Computed values

Task: estimate the CCSD(T)//ωB97X-D3(BJ) result for the gas-phase dissociative electron attachment e⁻ + Ga(SiMe3)Cl2 → GaCl2⁻ + SiMe3 (remark: not checked against measurements).
Answer: thermodynamic threshold energy at 0 K 0.10 eV

Task: estimate the DD-r2SCAN result for the Ni_Ga defect in zinc blende gallium monoarsenide (space group F-43m, #216) (most favourable atomic arrangement for each defect charge).
Answer: lowest principal value of the force dipole tensor at defect charge q = -2, Fermi level at the top of the valence band (positive when it dilates the crystal) -4.6 eV, intermediate principal value of the force dipole tensor (elastic dipole, positive for dilation of the crystal) in the -2 charge state, EF at the valence band top -1.0 eV and highest principal component of the elastic dipole tensor, P_max (charge state -2, Fermi level at the valence band maximum, positive for expansion of the host) -1.0 eV

Task: estimate the r2SCAN+rVV10 result for the band of the symmetric Si-C stretch of CH3 bonded to Si (mixed with the symmetric Si-O stretch of O bonded to two Si; one mode per cell) at the reacting site before the step O-SiMe3* + SiH2(NEt2)2 → O-SiH2(NEt2)* + SiMe3(NEt2) (earlier: SiMe3(NMe2) binds at O-H and loses NMe2 as HNMe2) on α-cristobalite SiO2(101) with 4.9 single silanols per nm² (1.6 nm² cell) (remark: such values missed their lab check in r2SCAN+rVV10; less sure, as it couples to atoms that were held).
Answer: wave number (harmonic) 600 1/cm and harmonic band position after H → D exchange 545 1/cm

Q: What does rev-vdW-DF2//r2SCAN+rVV10 give for the reaction Ni* + 2 HCl(g) + TMEDA(g) → Ni vacancy holding 2 H + NiCl2(TMEDA)(g) (TMEDA = tetramethylethylenediamine) at a top Ni atom (originally bonded to 5 O) on adsorbate-free NiO(100) (1.38 nm² surface cell) (remark: not checked against measurements; its electronic state is in doubt)?
A: The overall reaction energy per atom removed is -1.79 eV.